Task: estimate the LDA result for CS2 (space group Cmce) (+1.5% biaxial strain in the (010) plane) (remark: doubtful: it relaxed to a cell whose proportions differ from the given one's by over 8%).
Answer: average in-plane stress (σxx + σyy)/2 (tensile > 0) 0.179 GPa